First-principles data

At the r2SCAN+rVV10 level, NaC3H2O3N3·H2O (space group P-1) shows a shear modulus G of 13.4 GPa, a modulus of elasticity in tension of 35.1 GPa, a transverse contraction ratio of 0.31, a volumetric mass density of 1.98 g cm⁻³, a bulk modulus (K) of 23.1 GPa and a universal anisotropy factor AU of 6.2.

According to r2SCAN meta-GGA, Cu3PSe4 (space group Pmn21) has a shear modulus G of 31.4 GPa, a modulus of elasticity in tension of 82.2 GPa, a transverse contraction ratio of 0.31, a volumetric mass density of 5.47 g cm⁻³, a bulk modulus (K) of 71.5 GPa and a universal anisotropy factor AU of 0.27.